| Crystal | Case | Method | Remark | Result |
|---|---|---|---|---|
| indium gallium oxide (amorphous, 1 In per 2 Ga) | O atom (bonded to 2 In and 1 Ga; 2.52 Å from the defect) at an O vacancy with two H 3.5 and 4.1 Å away (charge 0; as two H on metals; the missing O was bonded to 1 In and 2 Ga; the metals nearest to the vacant site are Ga at 2.0 Å, In at 2.0 Å, Ga at 2.3 Å, In at 3.0 Å and In at 3.5 Å) | LAK on r2SCAN geometries | such values missed their lab check; a learned potential made the glass | ¹⁷O C_Q 4.67 MHz |
| gallium zinc oxide (amorphous, 5 Ga per 1 Zn) | O atom (bonded to 2 Ga and 1 Zn; 2.79 Å from the defect) at interstitial H (charge +1; as a hydroxyl; nearest metals Ga at 2.5 Å, Ga at 2.5 Å, Ga at 2.8 Å, Zn at 3.1 Å and Zn at 3.3 Å) | r2SCAN meta-GGA | such values missed their lab check; a learned potential made the glass | ¹⁷O C_Q 5.41 MHz; η (EFG) 0.49 |
| indium gallium oxide (amorphous, 1 In per 5 Ga) | O atom (bonded to 1 In and 2 Ga; 3.32 Å from the defect) at an O vacancy (charge +2; the missing O was bonded to 3 Ga; nearest metals Ga at 1.9 Å, Ga at 1.9 Å, Ga at 2.0 Å, Ga at 3.5 Å and Ga at 3.6 Å) | r2SCAN meta-GGA | such values missed their lab check; a learned potential made the glass | ¹⁷O C_Q 5.60 MHz; η (EFG) 0.36 |